* MnCrV₄ (P4/mmm, #123): DFT (LDA) DOS near EF (about ±0.2 eV) 0.808 states/eV per atom
* Sn3Ge2 (Cm), +1.2% shear strain between [100] and [010]: DFT-r2SCAN DOS near EF (about ±0.2 eV) 0.396 states/eV per atom, E(ε) − E(0) 0.432 meV/atom, shearing stress (τ) 0.425 GPa
* Co3PtCu4 (P2/m), +1.6% biaxial strain in the (001) plane, other dimensions held: DFT-PBEsol DOS near EF (about ±0.2 eV) 0.996 states/eV per atom, spin polarization near the Fermi level -63.58 %, largest atomic spin magnetic moment 1.742 μ_B, E(ε) − E(0) 7.256 meV/atom, average in-plane normal stress (+ tensile, − compressive) 6.244 GPa
* PdCu₃Ca₂Ge₂P₂ (C2, #5): DFT-PBEsol DOS near EF (about ±0.2 eV) 0.267 states/eV per atom